Simulation summary

hybrid DFT (HSE06) gives TbNbO4 [C2/c] (remark: 4f levels left out) a calculated direct band gap of 5.38 eV and a calculated band gap in the presence of spin-orbit coupling of 5.21 eV. hybrid DFT (HSE06) gives ErInO3 [P63cm] (remark: 4f levels left out) a calculated direct band gap of 3.74 eV and a calculated band gap in the presence of spin-orbit coupling of 3.47 eV.